First-principles data

r2SCAN gives phosphorus incorporated on the selenium sublattice (P_Se) in cubic MgZn3Se4 (space group #215) (ordered phase of the alloy) a unpaired electrons (charge +2) of 1, a unpaired electrons (charge +1) of 0.0, a unpaired electrons (charge 0) of 1, a unpaired electrons (charge -1) of 0.0 and a local moment on the P atom (charge +2, in its PAW sphere) of 0.26 μB.